crystal & symmetry & case & theory & remark & result \\
\hline
monoclinic ordered Hf$_{0.5}$Zr$_{0.5}$O$_2$ & Pc & defect pair of Al incorporated on the Zr sublattice and Sc incorporated on the Hf sublattice, ordered arrangement of the alloy atoms & PBE0 & the host may rearrange around Al_Zr–Sc_Hf(0); Al_Zr–Sc_Hf can rearrange into a lower defect & complex binding energy (positive means attraction) for Al$_{Zr}^{0}$ + Sc$_{Hf}^{0}$ -> (Al$_{Zr}$-Sc$_{Hf}$)$^{0}$ 1.19 eV \\
alpha-Al2O3 & R-3c & Mg on Al's site next to a vacancy of Al & PBE0 & Mg_Al–v_Al(0) can rearrange into a lower defect; Mg_Al–v_Al can rearrange into a lower defect; the host may rearrange around v_Al(+1); v_Al can rearrange into a lower defect & complex binding energy (positive means attraction) for Mg$_{Al}^{-1}$ + V$_{Al}^{+1}$ -> (Mg$_{Al}$-V$_{Al}$)$^{0}$ 0.65 eV \\
AlN & - & defect pair of C incorporated on the N sublattice and a vacancy on the Al sublattice & PBE0 & C_N–v_Al(+2) can rearrange into a lower defect; C_N–v_Al(+2) may not be converged; C_N–v_Al can rearrange into a lower defect; v_Al can rearrange into a lower defect & complex binding energy (positive means attraction) for C$_{N}^{+1}$ + V$_{Al}^{+1}$ -> (C$_{N}$-V$_{Al}$)$^{+2}$ 5.75 eV \\
monoclinic HfO$_2$ & - & defect pair of Sr incorporated on the Hf sublattice and W incorporated on the Hf sublattice & PBE0 & - & complex binding energy (positive means attraction) for Sr$_{Hf}^{-2}$ + W$_{Hf}^{+2}$ -> (Sr$_{Hf}$-W$_{Hf}$)$^{0}$ 1.27 eV; complex binding energy (positive means attraction) for Sr$_{Hf}^{-2}$ + W$_{Hf}^{+1}$ -> (Sr$_{Hf}$-W$_{Hf}$)$^{-1}$ 0.72 eV; complex binding energy (positive means attraction) for Sr$_{Hf}^{-2}$ + W$_{Hf}^{0}$ -> (Sr$_{Hf}$-W$_{Hf}$)$^{-2}$ 0.18 eV; complex binding energy (positive means attraction) for Sr$_{Hf}^{-2}$ + W$_{Hf}^{-1}$ -> (Sr$_{Hf}$-W$_{Hf}$)$^{-3}$ -0.45 eV \\
ZnO & - & defect pair of Li incorporated on the Zn sublattice and Na incorporated on the Zn sublattice & HSE06 hybrid DFT & a level of Li_Zn(0) may be missing; Li_Zn probably holds its hole too weakly here; a level of Na_Zn may be missing & complex binding energy (positive means attraction) for Fermi energy at the valence band edge 0.39 eV; complex binding energy (positive means attraction) for neutral defects 0.39 eV \\
GaAs & - & defect pair of N incorporated on the As sublattice and H at an interstitial site & HSE06 hybrid DFT & the host may rearrange around N_As–H_i(-1) & complex binding energy (positive means attraction) for Fermi energy at the conduction band edge 1.06 eV \\
α-CaF$_2$ & - & defect pair of La incorporated on the Ca sublattice and H at an interstitial site & r2SCAN meta-GGA & La_Ca–H_i(+2) is lower with its parts further apart & complex binding energy (positive means attraction) for La$_{Ca}^{+1}$ + H$_{i}^{+1}$ -> (La$_{Ca}$-H$_{i}$)$^{+2}$ -1.26 eV \\
tetragonal HfSiO$_4$ & I4$_1$/amd & defect pair of Ti incorporated on the Hf sublattice and H at an interstitial site & HSE06 hybrid DFT & - & complex binding energy (positive means attraction) for Ti$_{Hf}^{0}$ + H$_{i}^{+1}$ -> (Ti$_{Hf}$-H$_{i}$)$^{+1}$ 0.25 eV; complex binding energy (positive means attraction) for Ti$_{Hf}^{-1}$ + H$_{i}^{+1}$ -> (Ti$_{Hf}$-H$_{i}$)$^{0}$ 0.71 eV; complex binding energy (positive means attraction) for Ti$_{Hf}^{-1}$ + H$_{i}^{-1}$ -> (Ti$_{Hf}$-H$_{i}$)$^{-2}$ -0.29 eV; complex binding energy (positive means attraction) for Ti$_{Hf}^{-2}$ + H$_{i}^{-1}$ -> (Ti$_{Hf}$-H$_{i}$)$^{-3}$ -0.46 eV \\
sinoite (Si$_2$N$_2$O) & - & defect pair of Al incorporated on the Si sublattice and a vacancy on the N sublattice & r2SCAN meta-GGA & Al_Si–v_N(+2) can rearrange into a lower defect; Al_Si–v_N can rearrange into a lower defect; v_N(+3) can rearrange into a lower defect; v_N can rearrange into a lower defect & complex binding energy (positive means attraction) for Al$_{Si}^{-1}$ + V$_{N}^{+3}$ -> (Al$_{Si}$-V$_{N}$)$^{+2}$ 2.79 eV \\
GaN & - & defect pair of In incorporated on the Ga sublattice and S incorporated on the N sublattice & HSE06 hybrid DFT & - & complex binding energy (positive means attraction) for Fermi energy at the valence band edge -0.21 eV; complex binding energy (positive means attraction) for Fermi energy at mid-gap -0.21 eV; complex binding energy (positive means attraction) for Fermi energy at the conduction band edge -0.21 eV; complex binding energy (positive means attraction) for neutral defects -0.21 eV \\
β-Si3N4 & P63/m & O on N's site next to Si on N's site & HSE06 hybrid DFT & the host may rearrange around O_N(0) & complex binding energy (positive means attraction) for O$_{N}^{0}$ + Si$_{N}^{-1}$ -> (O$_{N}$-Si$_{N}$)$^{-1}$ 0.93 eV \\
low quartz (SiO$_2$) & - & defect pair of Hf incorporated on the Si sublattice and Li at an interstitial site & PBE0 & the host may rearrange around Hf_Si–Li_i(-1); the host may rearrange around Li_i(-1) & complex binding energy (positive means attraction) for Hf$_{Si}^{0}$ + Li$_{i}^{-1}$ -> (Hf$_{Si}$-Li$_{i}$)$^{-1}$ 1.19 eV \\
β-Ga$_2$O$_3$ & - & defect pair of C incorporated on the O sublattice and Zn incorporated on the Ga sublattice & HSE06 hybrid DFT & - & complex binding energy (positive means attraction) for Fermi energy at mid-gap 2.27 eV; complex binding energy (positive means attraction) for Fermi energy at the conduction band edge -1.03 eV; complex binding energy (positive means attraction) for neutral defects 1.70 eV \\
4H-SiC & P63mc & C on Si's site next to F on C's site & HSE06 hybrid DFT & - & complex binding energy (positive means attraction) for C$_{Si}^{0}$ + F$_{C}^{+3}$ -> (C$_{Si}$-F$_{C}$)$^{+3}$ 1.77 eV; complex binding energy (positive means attraction) for C$_{Si}^{0}$ + F$_{C}^{+2}$ -> (C$_{Si}$-F$_{C}$)$^{+2}$ 2.09 eV; complex binding energy (positive means attraction) for C$_{Si}^{0}$ + F$_{C}^{+1}$ -> (C$_{Si}$-F$_{C}$)$^{+1}$ 1.33 eV; complex binding energy (positive means attraction) for C$_{Si}^{0}$ + F$_{C}^{0}$ -> (C$_{Si}$-F$_{C}$)$^{0}$ 2.22 eV; complex binding energy (positive means attraction) for C$_{Si}^{0}$ + F$_{C}^{-1}$ -> (C$_{Si}$-F$_{C}$)$^{-1}$ 2.37 eV; complex binding energy (positive means attraction) for C$_{Si}^{0}$ + F$_{C}^{-1}$ + 2 e⁻ -> (C$_{Si}$-F$_{C}$)$^{-3}$ 2.39 eV \\
cubic ZnS & - & defect pair of Ag incorporated on the Zn sublattice and Cl incorporated on the S sublattice & r2SCAN meta-GGA & - & complex binding energy (positive means attraction) for Ag$_{Zn}^{0}$ + Cl$_{S}^{+1}$ -> (Ag$_{Zn}$-Cl$_{S}$)$^{+1}$ 0.36 eV; complex binding energy (positive means attraction) for Ag$_{Zn}^{-1}$ + Cl$_{S}^{+1}$ -> (Ag$_{Zn}$-Cl$_{S}$)$^{0}$ 0.73 eV \\
cubic In$_2$O$_3$ & - & defect pair of Ti incorporated on the In sublattice and Zn incorporated on the In sublattice & PBE0 & - & complex binding energy (positive means attraction) for Ti$_{In}^{+1}$ + Zn$_{In}^{0}$ -> (Ti$_{In}$-Zn$_{In}$)$^{+1}$ 0.28 eV; complex binding energy (positive means attraction) for Ti$_{In}^{+1}$ + Zn$_{In}^{-1}$ -> (Ti$_{In}$-Zn$_{In}$)$^{0}$ 0.50 eV \\